Computed values

PdAl2 [Fm-3m, no. 225] / MS2 / average volume per atom: 17.1 Å3/atom